YF₃(010) + 1 YF₃ unit, added Y atom (originally bonded to 6 F) carrying 1 CH3 (the surface has 1 F fewer), 1.66 nm² slab cell | r²SCAN+rVV10 | Bader atomic charge of Y: 2.28 e | net Bader charge of all ligands: -0.68 e | Δz of the Y atom (positive outward): 0.03 Å | minimum Y-surface bond length: 2.11 Å | remaining back-bond count of the Y atom to the surface: 5
clean GaN(0001)-(2×2) surface with Ga adatoms, neutral Y atom on Ga's site, in-plane supercell area 1.05 nm² | r²SCAN+rVV10 (remark: includes a rearrangement of the surface) | Bader charge of the Y atom (in the top atomic layer (a site that bears an adatom)): 1.94 e | Bader charge of the Y atom (in the top atomic layer (a threefold site)): 2.01 e | Bader charge of Y in the third atomic layer: 2.00 e | atoms-in-molecules charge of Y, fifth atomic layer: 2.00 e